Computed values

crystal & symmetry & theory & result & lab value \\
\hline
Tl$_{3}$OsCl$_{7}$ & Cm, #8 & r2SCAN+rVV10 & electron density of states mass 6.1 m_e; effective density of conduction states at 300 K 3.7e+20 per cm³; distance to the next conduction band of its spin 0.00 eV; hole mass 2.7 m_e; hole density of states mass 2.8 m_e; effective density of valence states at 300 K 1.2e+20 per cm³ & - \\
Mg2NbVO6 & R3 & r2SCAN+U & electron density of states mass 12 m_e; effective density of conduction states at 300 K 1.1e+21 per cm³; distance to the next conduction band of its spin 0.40 eV; hole mass 5.7 m_e; hole density of states mass 8.6 m_e; effective density of valence states at 300 K 6.3e+20 per cm³ & - \\
Tl$_{2}$GaBr$_{3}$ & Immm, #71 & r2SCAN+rVV10 & electron density of states mass 0.51 m_e; effective density of conduction states at 300 K 9.2e+18 per cm³; distance to the next conduction band 1.11 eV; hole mass 0.42 m_e; hole density of states mass 0.79 m_e; effective density of valence states at 300 K 1.8e+19 per cm³ & - \\
Ba7CoV6O21Cl4 & Cmcm & r2SCAN+U & electron density of states mass 7.9 m_e; effective density of conduction states at 300 K 5.6e+20 per cm³; distance to the next conduction band of its spin 0.00 eV; distance to the conduction bottom of the other spin 0.05 eV; hole mass 20 m_e; hole density of states mass 7.3 m_e & - \\
EuO$_{2}$ & C2/m, #12 & DFT (r2SCAN) & electron density of states mass 11 m_e; effective density of conduction states at 300 K 8.6e+20 per cm³; distance to the next conduction band of its spin 0.00 eV; hole mass 11 m_e; hole density of states mass 8.3 m_e; effective density of valence states at 300 K 6e+20 per cm³ & - \\
phosphorus & P$\bar{3}$m1, #164 & r2SCAN+rVV10 & electron density of states mass 1.2 m_e; effective density of conduction states at 300 K 3.4e+19 per cm³; distance to the next conduction band 1.75 eV; hole mass 0.56 m_e; hole density of states mass 2.1 m_e; effective density of valence states at 300 K 7.5e+19 per cm³ & P (black phosphorus, Cmce): hole mass 0.222 m_e (single crystal, cyclotron mass, field perpendicular to ac plane, 1.3-3.2 meV, cyclotron resonance) \\
Lu$_{3}$AgO$_{6}$ & P$\bar{1}$, #2 & DFT (r2SCAN) & electron density of states mass 1.9 m_e; effective density of conduction states at 300 K 6.6e+19 per cm³; distance to the next conduction band 4.48 eV; hole mass 1.8 m_e; hole density of states mass 4.4 m_e; effective density of valence states at 300 K 2.3e+20 per cm³ & - \\
K$_{2}$Na$_{2}$Sb$_{2}$F$_{10}$·3H$_{2}$O & Cmcm, #63 & DFT (r2SCAN) & electron density of states mass 2.2 m_e; effective density of conduction states at 300 K 8.4e+19 per cm³; distance to the next conduction band 0.00 eV; hole mass 9.0 m_e; hole density of states mass 11 m_e; effective density of valence states at 300 K 9.7e+20 per cm³ & - \\
Li$_{8}$Sb$_{2}$Te & Immm, #71 & DFT (r2SCAN) & electron density of states mass 0.43 m_e; effective density of conduction states at 300 K 7.1e+18 per cm³; distance to the next conduction band 1.53 eV; hole mass 0.48 m_e; hole density of states mass 1.4 m_e; effective density of valence states at 300 K 4.3e+19 per cm³ & - \\
C$_{8}$H$_{5}$MnO$_{3}$ & P2$_{1}$/c, #14 & r2SCAN+rVV10 & electron density of states mass 7.9 m_e; effective density of conduction states at 300 K 5.6e+20 per cm³; distance to the next conduction band 0.00 eV; hole mass 19 m_e; hole density of states mass 14 m_e; effective density of valence states at 300 K 1.3e+21 per cm³ & - \\
C$_{4}$H$_{6}$N$_{2}$O$_{6}$ & P$\bar{1}$, #2 & r2SCAN+rVV10 & electron density of states mass 9.3 m_e; effective density of conduction states at 300 K 7.1e+20 per cm³; distance to the next conduction band 0.17 eV; hole mass 2.3 m_e; hole density of states mass 3.4 m_e; effective density of valence states at 300 K 1.6e+20 per cm³ & - \\
KDyS$_{2}$ & R$\bar{3}$m, #166 & r2SCAN+rVV10 & electron density of states mass 1.4 m_e; effective density of conduction states at 300 K 4e+19 per cm³; distance to the next conduction band 2.63 eV; hole mass 0.84 m_e; hole density of states mass 1.7 m_e; effective density of valence states at 300 K 5.3e+19 per cm³ & - \\